Simulation summary

[DFT-r2SCAN] triclinic V12O19 (space group P-1, No. 2): G = 87 GPa, elastic modulus (E) = 225 GPa
[DFT-HSE06] stetindite (CeSiO4): theoretical direct gap Eg^dir = 3.23 eV